crystal  system  theory  remark  result
(2×1) dimer reconstruction of silicon (100) bearing one chemisorbed hydrogen atom on each dimer atom  reaction Si-H* + In(acac)3 → Si-In(acac)2* + Hacac (ligand exchange on a hydrogen-ended surface), in-plane supercell area of 1.18 nm²  r2SCAN+rVV10  crowded by its periodic images; its k-points omit Γ, so the gap may be too wide  calculated thin-slab band gap with surface states for the activated complex 1.68 eV
bare alpha-quartz SiO$_{2}$ (0001) with bridging-oxygen (siloxane) termination  reaction ZrCl4 → ZrCl3* + Cl* (dissociative adsorption), in-plane supercell area of 1.44 nm²  HSE06-D3(BJ)//r2SCAN+rVV10  another bond may react more easily; may be largely strain; one edge is a state of the slab's back  calculated energy gap of the thin slab including surface states with the products bound to the surface 5.69 eV
slab of AlN(10$\bar{1}$0) with one NH$_{2}$ adsorbed at each top-layer Al site and one H at each top-layer N site  etch step *Al + *NH2 + HBr(g) → *Al-Br + NH3(g) (HBr turning NH2 into NH3; once the site has reacted with 1 HBr), simulation cell of 0.93 nm²  HSE06-D3(BJ)//r2SCAN+rVV10  the surface itself has a lower, rearranged form  calculated post-step slab gap (thin slab, incl. surface states, free of gaseous products) 4.54 eV; slab HOMO energy vs. vacuum after reaction, with any gas-phase product removed -5.88 eV; E$_{LUMO}$ − E$_{vac}$ of the slab (after the step, any gaseous product desorbed) -1.33 eV
slab of GaN(10$\bar{1}$0) with one NH$_{2}$ adsorbed at each top-layer Ga site and one H at each top-layer N site  etch step *Ga + *NH2 + HF(g) + HF(g) → *Ga-F + HF(g) + NH3(g) (HF turning NH2 into NH3, with a second HF as the proton's relay), simulation cell of 0.99 nm²  r2SCAN+rVV10  the saddle covers only a later part of the step; the saddle covers only part of the step  calculated electronic band gap of the thin slab in the transition structure, with surface states included 2.55 eV
otherwise clean Si(001)-2×1, with its top layer of Ge  reaction AsH* → As* + H* (decomposition of an adsorbed fragment; the group's H moves to a surface Ge atom that is bonded to its site) bridging neighbouring atoms of two dimers in one row (Ge and Ge), 2.36 nm² cell  HSE06-D3(BJ)//r2SCAN+rVV10  its electronic state is in doubt; its k-points omit Γ, so the gap may be too wide  calculated energy gap of the thin slab including surface states with the products bound to the surface 0.50 eV
β-Si3N4(0001) with 6.0 NH2 and 6.0 NH per nm²  reaction N-H* + N-Zr(C5H5)(NMe2)2* → (N)2Zr(C5H5)(NMe2)* + HNMe2 (later ligand exchange; following N-H* + ZrCp(NMe2)3 → N-Zr(C5H5)(NMe2)2* + HNMe2; the grafted Zr is bonded to one NH of the surface), 1.50 nm² cell  HSE06-D3(BJ)//r2SCAN+rVV10  may be largely strain  calculated E$_{LUMO}$ − E$_{HOMO}$ of the thin slab after the step (surface states counted, any volatile product removed) 4.25 eV; energy of the slab's highest occupied state with respect to vacuum after reaction and desorption of any gaseous byproduct -5.11 eV; E$_{LUMO}$ of the reacted slab vs. vacuum (any gas-phase product removed) -0.86 eV
hydroxyl-covered α-phase Al$_{2}$O$_{3}$(0001), terminal OH 5.1 nm⁻², bridging OH 5.1 nm⁻²  etch step *Al + *OH + HCl(g) + H2O(g) → *Al-Cl + H2O(g) + H2O(g) (HCl turning OH into H2O, with H2O as the proton's relay), simulation cell of 1.37 nm²  HSE06-D3(BJ)//r2SCAN+rVV10  the saddle covers only a later part of the step  calculated electronic band gap of the thin slab in the transition structure, with surface states included 6.11 eV
hydrogen-terminated germanium (111) with one Ge-H bond per top-layer atom  etch step (*Ge)GeF3 + H2O(g) → *GeH + GeF3(OH)(g) (H2O breaking the last Ge-Ge back bond; once the site has reacted with 2 HF), simulation cell of 1.25 nm²  HSE06-D3(BJ)//r2SCAN+rVV10  its k-points omit Γ, so the gap may be too wide  calculated band gap of the thin slab before the reaction step, including surface states 1.85 eV; highest occupied level of the slab relative to the vacuum level before reaction -5.63 eV; lowest unoccupied level of the slab relative to the vacuum level before reaction -3.78 eV